Compound & Space group & Case & Functional & Remark & Electron affinity [eV] \\
\hline
In2PbF4 & - & neutral Pb vacancy in a sheet, 28-atom cell & HISS & doubtful & 4.9 \\
RbScO2 & - & (110) film, about 10 Å thick (on the ordered crystal's own axes), with K for the outermost Rb & HSE06 & - & 1.3 \\
SnMgSi2O6 & - & 2D form & r2SCAN & doubtful & 0.6 \\
YPdAs & P63mc & (11-20) surface, 8.6 Å film & TASK & - & 2.9 \\